First-principles data

compound, case, method, remark, E_onset(with defect) − E_onset(without defect) for the same atom's O K-edge absorption [eV], O K-edge absorption centroid shift relative to the same atom without the defect [eV]
a-InGaZnO4 (cooling rate 270 K/ps), "O atom (neighbours Ga at 1.92 Å (which has 4 O), Zn at 2.03 Å (4 O), Zn at 2.07 Å (3 O), In at 2.12 Å (5 O); 2.48 Å from the defect) at an O vacancy (charge 0; the missing O was bonded to 2 In and 1 Zn; nearest metals Zn at 1.7 Å, In at 1.9 Å, In at 2.4 Å, Zn at 2.9 Å and Zn at 3.1 Å)", r²SCAN with half a core hole, such values missed their lab check; a learned potential made the glass, -0.60, -0.35